hydroxylated (0001) surface of α-Al<sub>2</sub>O<sub>3</sub> at a bridging OH coverage of 15.3 nm⁻², band of the bend of OH bonded to two Al (mixed with the bend of OH bonded to two Al and Mo; the 2nd highest in wavenumber of 3 such; 5 modes per cell) at the reacting site after the step O-H* + O-MoF5* → (O)2MoF4* + HF (earlier: MoF6 binds at O-H and loses F as HF), 1.4 nm² cell by PBEsol (remark: not checked against measurements; the product may have lower forms) -> absolute IR intensity A per cell (E-field perpendicular to the surface) 34 km/mol
gas-phase abstraction pathway from ScBr<sub>3</sub> + GeH<sub>3</sub> to ScBr<sub>2</sub> + GeH<sub>3</sub>Br by transition-state theory with Eckart tunneling on r2SCAN-D4//ωB97X-D3(BJ) (remark: not checked against measurements; in ωB97M-V at 300 °C it's limited by the products' separation, so only an upper bound; a lower saddle may exist; overstated, as the saddle lies below the reactants) -> log10 of the bimolecular rate constant in cm³/(molecule·s) at 100 °C (high-pressure limit) -24.7, log10 of the bimolecular rate constant in cm³/(molecule·s) at 200 °C (high-pressure limit) -21.5, log10 of the bimolecular rate constant in cm³/(molecule·s) at 300 °C (high-pressure limit) -19.4, log10 of the bimolecular rate constant in cm³/(molecule·s) at 400 °C (high-pressure limit) -17.9
substrate-free cubic CeO<sub>2</sub> film (Fm-3m fluorite phase, (111) orientation, 6 cation layers), 1×2 cell, bare, doped with 2 La for Ce and 1 O vacancy per 102 Å² cell, dopants in the outermost cation layer by PBEsol on r2SCAN+rVV10 geometries (remark: the same calculation in r2SCAN+rVV10 missed its lab check) -> segregation energy, E(La at site) − E(La at slab centre) -0.512 eV per La
amorphous mixed oxide of indium, gallium and zinc in the atomic proportions 2:1:3, O atom (bonded to 2 In and 1 Zn; 3.80 Å from the defect) at interstitial H (charge +1; as a hydroxyl; nearest metals In at 2.5 Å, Zn at 2.6 Å, In at 2.6 Å, Zn at 2.7 Å and Zn at 2.8 Å) by r²SCAN (remark: not checked against measurements; a learned potential made the glass; without the cell's charged background, about 0.2 eV higher per unit of positive charge; with the core hole its sign may differ) -> O 1s binding energy shift without final-state effects, relative to the O average in the defect-free film -0.21 eV, initial-state ΔBE(O 1s) vs. the same atom without the defect 0.14 eV
α-quartz SiO2 in P3221, C on Si's site next to S on O's site, charge +1, spin 1/2, about C1 symmetry, nucleus: O with 2 Si at 1.61 Å, 2.88 Å from the atom with the most spin by r2SCAN on HSE06 geometries -> electric quadrupole interaction constant eQV_zz/h of O-17 -4.54 MHz, Voronoi spin population of the atom 0.038 electrons
near-interface H_i at the GaN(0001)/Al<sub>2</sub>SiO<sub>5</sub> interface, 3.9 Å into the GaN from interface 1, the Ga face, (0001), of GaN against Al2SiO5, bonded to 1 N at charge +1, bonded to 3 Ga at charge -1 by HISS (remark: one site in one model; a metastable level in HSE06; the H stays a proton, with its electrons on the stack's own atoms; its depth differs with its charge; the same calculation in HSE06 missed its lab check) -> trap energy E<sub>T</sub> − E<sub>V</sub> for the 0/-1 transition, with respect to the GaN valence band 2.66 eV
Cl–Si(100)(2×1) with one Si–Cl bond per dimer atom, C atom (in C4H11N; bonded to 3 H and C; one of 3 alike) of reacted tBuNH2 (bonded to the surface, from which Cl came loose), coverage 0.85 per nm² by r2SCAN+rVV10 (remark: other products may be lower) -> internuclear distance of the carbon-hydrogen bond 1.09 Å, C–C bond length 1.52 Å, height above the topmost non-hydrogen atom of the adsorbate-free surface 1.6 Å
wurtzite AlN, pair made of a C atom occupying a N lattice site and a S atom occupying a N lattice site (C<sub>N</sub>–S<sub>N</sub>), charge +1, spin 1/2, about Cs symmetry, nucleus: Al with 2 N at 1.84 Å, 1 C at 1.94 Å and 1 S at 2.30 Å, 1.94 Å from the atom with the most spin by PBEsol on HSE06 geometries -> aluminum-27 nuclear quadrupole coupling eQV_zz/h 18.3 MHz, Voronoi spin population of the atom 0.035 electrons
pristine RuO<sub>2</sub>(110), ordered monolayer of the phosphonic acid C4H11O3P (R-PO(OH)2 → RPO3H* + H*, R = butyl, H* on a surface anion), 2.55 molecules per nm², 1 per cell by rev-vdW-DF2 (remark: this kind of calculation missed its lab check; r2SCAN+rVV10's magnetism here may be an artefact; such tilts were far too large; without spin, though the layer may be magnetic) -> chain tilt with respect to the substrate normal 89 deg
Ru2Al3 in I4/mmm, Bi migration by the vacancy mechanism, starting from Bi on Ru's site and a vacancy of Ru, whose lowest pair has Bi moved to Al's site by RPBE on r2SCAN geometries (remark: the same calculation in r2SCAN missed its lab check; an upper bound) -> E<sub>a</sub> for diffusion at constant c<sub>v</sub> 2.58 eV
hexagonal La<sub>2</sub>O<sub>3</sub>(0001) hydroxylated to 10.0 OH groups per nm², band of the O-H stretch of weakly hydrogen-bonded OH bonded to three La (the higher in wavenumber of 2 such; one mode per cell) at the reacting site after the step O-HfCl3* + H2O → O-HfCl2(OH)* + HCl (earlier: HfCl4 binds at O-H and loses Cl as HCl), 1.2 nm² cell by r2SCAN+rVV10 (remark: such values missed their lab check in r2SCAN+rVV10; one of several forms of this termination; the product may have lower forms) -> harmonic wavenumber 3733 cm-1, harmonic wavenumber ν̃ of the deuterated analogue (D instead of H) 2717 cm-1
amorphous Ga-Zn oxide (Ga:Zn = 2:1), Zn atom (bonded to 4 O; 3.34 Å from the defect) at an O vacancy holding one H (charge -1; as H on metal; the missing O was bonded to 2 Ga and 1 Zn; nearest metals Ga at 1.8 Å, Ga at 1.9 Å, Ga at 3.1 Å, Ga at 3.1 Å and Zn at 3.3 Å) by LAK on r2SCAN geometries (remark: such values missed their lab check; a learned potential made the glass; metals trap two of the electrons) -> ⁶⁷Zn quadrupole coupling constant (C_Q) 13.3 MHz
Ga<sub>2</sub>O<sub>3</sub> with an amorphous structure, O atom (bonded to 3 Ga; 2.50 Å from the defect) at interstitial H (charge -1; as H on metal; nearest metals Ga at 1.6 Å, Ga at 2.5 Å, Ga at 3.0 Å, Ga at 3.2 Å and Ga at 3.3 Å) by HSE06 on r2SCAN geometries (remark: such values missed their lab check; a learned potential made the glass; usually not the lowest form at this charge; includes a lasting rearrangement of the glass) -> C_Q (e²qQ/h) of ¹⁷O 6.55 MHz
amorphous In-Ga-Zn oxide (In:Ga:Zn = 1:3:2), O atom (bonded to 3 Ga; 2.97 Å from the defect) at an O vacancy holding one H (charge +1; as H on metal; the missing O was bonded to 1 Ga and 3 Zn; nearest metals Zn at 1.9 Å, Zn at 1.9 Å, Ga at 2.4 Å, Zn at 3.0 Å and Ga at 3.4 Å) by r²SCAN (remark: not checked against measurements; a learned potential made the glass; without the cell's charged background, about 0.2 eV higher per unit of positive charge; with the core hole its sign may differ) -> O 1s binding energy shift without final-state effects, relative to the O average in the defect-free film 0.12 eV, initial-state ΔBE(O 1s) vs. the same atom without the defect 0.47 eV
amorphous InGaZnO<sub>4</sub> surface with 6.9 OH groups per nm², band of the O-H stretch of OH bonded to two Zn (one mode per cell) at the reacting site before the step O-H* + AlMe3 → O-AlMe2* + CH4, 1.2 nm² cell by rev-vdW-DF2 (remark: not checked against measurements; one small patch, and a learned potential made the glass) -> absolute IR intensity A per cell (E-field perpendicular to the surface) 19 km/mol
gaseous Sb(NMe2)3, name: tris(dimethylamido)antimony by G0W0@ωB97X-D3(BJ)//ωB97X-D3(BJ) -> ionisation energy of occupied level 1, counted from the highest, degenerate levels grouped 7.8 eV
BN in F-43m, No. 216, Mg interstitial (Mg<sub>i</sub>), neutral by r2SCAN + T-matrix and Boltzmann transport (remark: this method missed its lab check) -> lattice heat conductivity for 1 × 10¹⁷ defects per cubic centimetre at 300 K 810 W/m-K, phonon thermal conductivity at 300 K and a defect density of 1 × 10¹⁸ cm⁻³ 775 W/m-K, phonon contribution to the thermal conductivity at 300 K with 1 × 10¹⁹ defects per cm³ 578 W/m-K, κ<sub>latt</sub>(300 K) at a defect concentration of 1×10²⁰ cm⁻³ 247 W/m-K
clean monoclinic HfO<sub>2</sub>(-111) surface, Co atom (bonded to 5 C and Co; one of 2 alike) of intact adsorbed dicobalt hexacarbonyl tert-butylacetylene, coverage 0.76 per nm² by r2SCAN+rVV10 (remark: at best metastable, as a reacted form is lower) -> min. Co-C bond distance 1.72 Å, max. Co-C bond distance 1.93 Å, Co–Co bond length 2.47 Å, height above the topmost non-hydrogen atom of the adsorbate-free surface 2.7 Å
N<sub>2</sub>O* dissociation to NO* + N* on CH<sub>2</sub>CHCHCH<sub>2</sub>/Mo(110) with 1.8 CH<sub>2</sub>CHCHCH<sub>2</sub> species/nm², 1.12 nm² cell by rev-vdW-DF2 (remark: not checked against measurements; the layer rearranges into a higher form than its reference, and a lower one may exist; an adsorbed state may be short-lived; it may split as it lands; the layer rearranges into a lower form than its reference; the layer has a lower arrangement that the search missed) -> surface reaction energy ΔE, each adsorbate in its own cell -2.29 eV
reaction Ru(acac)* → Ru(CH3C(O)CHC(CH2)O)* + H* on Al/Ru-terminated RuAl(110), acac: acetylacetonate by harmonic transition-state theory on optB88-vdW//rev-vdW-DF2 (remark: the same calculation in rev-vdW-DF2 missed its lab check on barriers) -> log10 of the forward rate coefficient in s⁻¹ at 200 °C 10.1, log10 of the forward rate coefficient in s⁻¹ at 300 °C 10.5, log10 of the forward rate coefficient in s⁻¹ at 400 °C 10.8, common logarithm of the rate constant of the back reaction in s⁻¹ per site, at 300 °C and unit coverages 7.2
(221) Co surface in Fm-3m, No. 225, unreconstructed, vicinal to (111) by RPBE on rescaled PBEsol geometries (remark: not checked against measurements) -> work function Φ 4.4 eV; vs experiment: Co (fcc, Fm-3m): work function = 5 eV
amorphous In-Ga-O with In:Ga = 2:1, Ga atom (bonded to 4 O; 3.22 Å from the defect) at an O vacancy with one H 4.4 Å away (charge +1; as H on metal; the missing O was bonded to 1 In and 2 Ga; the metals nearest to the vacant site are Ga at 2.1 Å, Ga at 2.5 Å, In at 2.7 Å, In at 3.1 Å and Ga at 3.2 Å) by r²SCAN (remark: such values missed their lab check; a learned potential made the glass; the sign means little, as η is near 1) -> ⁷¹Ga quadrupole coupling constant (C_Q) 15.1 MHz, quadrupolar asymmetry parameter η<sub>Q</sub> 0.99
cleavage of H<sub>2</sub>O* into OH* and H* on the (10-15) face of ruthenium predosed with 1.2 chd per square nanometre, 1.69 nm² cell, chd: 1,3-cyclohexadiene by r2SCAN+rVV10//rev-vdW-DF2 (remark: the same calculation in rev-vdW-DF2 missed its lab check on clean surfaces' barriers; any barrier to entering the layer is left out) -> transition-state energy relative to the gas-phase reactant -0.14 eV
GaN(10-10) with 1 ML of NH<sub>2</sub> on Ga and 1 ML of H on N (1 ML = one per top-layer atom of that element), Ga atom (in C2H6Ga; bonded to 2 C, and to 2 N of the surface) of the adsorbed product of the step N-H* + GaMe3 → N-GaMe2* + CH4, coverage 1.01 per nm² by PBEsol ΔSCF on r2SCAN+rVV10 geometries (remark: its lab check passed, but had no case like this; the product may have lower forms) -> Ga 2p3/2 relative binding energy (substrate line set to zero) -0.01 eV
GaP in F-43m, No. 216, PKA on the P sublattice, bonded to 4 Ga, 144-atom cell at 0 K, kicked along [-0.2 -1 -0.57], 29° from pointing at a bonded neighbour, on a line that passes 1.1 Å from the Ga atom 2.1 Å ahead, one trajectory after a recoil of 20.6 eV by r2SCAN molecular dynamics (remark: may be off, as a trajectory didn't conserve energy well) -> potential energy relative to the perfect crystal at 436.98 fs 13.14 eV, potential energy relative to the perfect crystal at 654.2 fs 10.94 eV, potential energy relative to the perfect crystal at 977.69 fs 8.44 eV
amorphous mixed oxide of indium, gallium and zinc in the atomic proportions 1:3:6, H on metal at an O vacancy holding one H (charge -1; with two electrons trapped on metals) by r²SCAN (remark: such values missed their lab check, which had only other elements; a learned potential made the glass; some sites may ionize in a larger cell; some sites aren't minima in HSE06; some sites include a lasting rearrangement of the glass; most sites are probably less stable than at charge +1) -> site-averaged ²H NMR quadrupolar coupling magnitude C_Q (31 sites) 0.064 MHz, min. absolute ²H QCC (C_Q, 31 sites) 0.028 MHz, maximum magnitude of the ²H quadrupolar coupling constant C_Q over 31 sites 0.096 MHz, 1σ dispersion in the magnitude of C_Q (e²qQ/h) for ²H over 31 sites 0.014 MHz, ²H NQCC magnitude abs(C_Q), averaged over the 7 sites where it is bonded to 1 Ga and 1 Zn 0.073 MHz, ²H NQCC magnitude abs(C_Q), averaged over the 3 sites where it is bonded to 1 Ga and 2 Zn 0.047 MHz
gaseous InMe2(CF3), name: dimethyl(trifluoromethyl)indium by G0W0@ωB97X-D3(BJ)//ωB97X-D3(BJ) (remark: not checked against measurements) -> ionisation energy of occupied level 8, counted from the highest, degenerate levels grouped 16.0 eV, ionisation energy of occupied level 9, counted from the highest, degenerate levels grouped 18.2 eV, ionisation energy of occupied level 10, counted from the highest, degenerate levels grouped 19.0 eV, ionisation energy of occupied level 11, counted from the highest, degenerate levels grouped 22.0 eV, ionisation energy of occupied level 12, counted from the highest, degenerate levels grouped 22.2 eV, ionisation energy of occupied level 13, counted from the highest, degenerate levels grouped 22.2 eV
FE Hf<sub>0.5</sub>Zr<sub>0.5</sub>O<sub>2</sub>(111) (Pca2_1) between (111)-oriented platinum plates with no voltage across them, 6 cation planes thick, ordered alloy, fcc Pt strained to fit the film, abrupt single-domain model, polarization counted from cubic fluorite, with 1/2 O added and 1/2 H added for each outermost cation at its top interface by RPBE on r2SCAN+rVV10 geometries (remark: not checked against measurements; an electrode reconstructed) -> Δ[(φ<sub>n</sub>,top + φ<sub>n</sub>,bottom)/2] between polarization states (up − down) -0.02 eV, energy difference between the two polarisation directions (upward minus downward) -0.17 J/m2
amorphous In-Zn-O with In:Zn = 1:5, Zn atom (with a share of the trapped electrons; neighbours O at 1.90 and 2.11 Å; H at 1.60 Å; nearest metal Zn at 2.88 Å; 1.6 Å from the defect) at an O vacancy with one H 2.3 Å away (charge -1; as H on metal; the missing O was bonded to 1 In and 4 Zn; the metals nearest to the vacant site are Zn at 1.5 Å, Zn at 1.7 Å, Zn at 2.0 Å, Zn at 2.4 Å and In at 2.4 Å) by r2SCAN ΔSCF (remark: not checked against measurements; a learned potential made the glass; it may ionize in a larger cell; metals trap two of the electrons, and in HSE06 such forms are almost never as stable as charge +1; without the cell's charged background, about 0.2 eV higher per unit of positive charge) -> XPS chemical shift ΔE<sub>b</sub> of the Zn 2p level relative to its mean in the defect-free film 0.74 eV
amorphous In-Zn-O with In:Zn = 2:1, O atom (bonded to 3 In and 1 Zn; 2.68 Å from the defect) at interstitial H (charge +1; as a hydroxyl; nearest metals In at 2.6 Å, In at 2.7 Å, In at 3.0 Å, In at 3.1 Å and In at 3.1 Å) by LAK on r2SCAN geometries (remark: such values missed their lab check; a learned potential made the glass; includes a lasting rearrangement of the glass) -> C_Q (e²qQ/h) of ¹⁷O 2.17 MHz
amorphous In-Ga-Zn oxide (In:Ga:Zn = 2:3:1), O atom (bonded to 2 Ga and 1 Zn; 2.57 Å from the defect) at interstitial H (charge -1; as H on metal; nearest metals Ga at 1.7 Å, Zn at 1.8 Å, Ga at 2.7 Å, Ga at 3.1 Å and In at 3.2 Å) by LAK on r2SCAN geometries (remark: such values missed their lab check; a learned potential made the glass; usually not the lowest form at this charge) -> C_Q (e²qQ/h) of ¹⁷O 5.44 MHz
Rh in Fm-3m, No. 225, cleavage fracture on a (111) plane decorated with Pd_Rh substitutional defects, 4.0 Pd per nm² or 1 per 4 primitive cells of the plane, neutral cell, cut between atomic planes 2.19 Å apart by r²SCAN (remark: r2SCAN probably overstates the clean faces' magnetism) -> normal traction T<sub>n</sub> at rigid opening δ = 0.25 Å 27.6 GPa, normal traction T<sub>n</sub> at rigid opening δ = 0.45 Å 32.3 GPa, normal traction T<sub>n</sub> at rigid opening δ = 0.65 Å 30.4 GPa, normal traction T<sub>n</sub> at rigid opening δ = 0.9 Å 25.0 GPa, normal traction T<sub>n</sub> at rigid opening δ = 1.4 Å 13.9 GPa, normal traction T<sub>n</sub> at rigid opening δ = 2.2 Å 4.56 GPa